First-principles data

Task: estimate the DFT (PBE) result for Sr₂Pt₂Cd [Immm, #71].
Answer: mass density 8.83 g cm⁻³, energy above the lowest-energy combination of other phases -9 meV per atom, E_coh 3.75 eV atom⁻¹ and DOS at E_F 0.47 per eV per atom

Q: What does r2SCAN meta-GGA give for Ba₃Al₂SiO₈ [P3m1, #156]?
A: The mass density is 5.33 g cm⁻³, the energy above the lowest-energy combination of other phases is 117 meV per atom and the E_coh is 6.08 eV atom⁻¹.

Task: estimate the r2SCAN meta-GGA result for ZnRh2Se4 [Fd-3m].
Answer: mass density 6.83 g cm⁻³, energy above the lowest-energy combination of other phases 5 meV per atom and E_coh 3.81 eV atom⁻¹

Q: What does r2SCAN meta-GGA give for ZrAl₂C₂ [P6₃/mmc, #194]?
A: The mass density is 4.20 g cm⁻³, the E_coh is 6.05 eV atom⁻¹ and the DOS at E_F is 0.079 per eV per atom.

Task: estimate the optB86b-vdW result for Si₂O₃Cl₂ [P321, #150].
Answer: E_form -2.32 eV atom⁻¹

Q: What does VASP (LDA) give for the In knock-on atom in silicon strained by +1.5%?
A: The displacement threshold T_d is 11.4 eV, the minimum electron energy for atomic displacement is 421 keV, the Frenkel-pair formation energy E_FP is 5.98 eV and the relaxation volume of the pair is -11.2 Å^3.

Task: estimate the r2SCAN meta-GGA result for Lu₅Ir₃ [P6₃/mcm, #193].
Answer: E_form -0.89 eV atom⁻¹

Q: What does VASP (RPBE) give for Pt₃Ag/Rh(111) (ε = +0.8%, T = 90 °C)?
A: The normalized first moment of the d-projected DOS is -2.23 eV, the minimum site-exchange energy with the second layer is 0.42 eV, the metal–CO stretching wavenumber at the top site is 475 1/cm, the T_desorption is 320 K and the Θ_CO is 0.25 ML.

Q: What does r2SCAN meta-GGA give for SiBS3 [P-3]?
A: The volume is 21.0 Å³/atom.

Q: What does optB86b-vdW give for the (100) PbOF surface [C2/c, #15]?
A: The ionisation energy is 5.75 eV.

Q: What does VASP (PBEsol) give for CdTe with 50% ZnTe, doped with 10^17.75 cm⁻³ P, grown at 1000 °C with anion share 0.2?
A: The log10 p (cm^-3) is 18.01, the log10 of the compensating charge concentration in cm⁻³ is 15.23, the log10 of the solubility limit in cm⁻³ is 20.07 and the supersaturation (μ − μ_sat) is -0.929 eV.

Task: estimate the r2SCAN+rVV10 result for Ni₂ZrTe₄ [P-3m1, #164].
Answer: net magnetization 0.00 Bohr magnetons per atom

Q: What does r2SCAN meta-GGA give for the (101) DyNiSi surface [Pnma, #62] (without spin polarization)?
A: The surface energy per unit area is 1.17 J/m².

Task: estimate the r2SCAN+rVV10 result for Ca₃Sb₂ [Pnma, #62].
Answer: E_form -1.22 eV atom⁻¹
In the lab, Ca3Sb2 (phase not stated) shows a formation enthalpy of -174 kcal/mol (298 K).

Task: estimate the r2SCAN+U result for a V_O× center in BaNiTeO₆ [P312, #149] (in the oxygen-rich limit).
Answer: defect formation enthalpy ΔH_f 1.35 eV

Task: estimate the r2SCAN meta-GGA result for BaPd(SeO₃)₂ [C2/m, #12].
Answer: volume 17.1 Å³/atom